Calculations on gaseous Al(iBu)2⁺ (singlet, cation of: diisobutylaluminium) with ωB97X-D3(BJ) yield an Al–C interatomic distance (central atom to ligand) of 1.915 angstrom and a C-Al-C bond angle of 170 deg.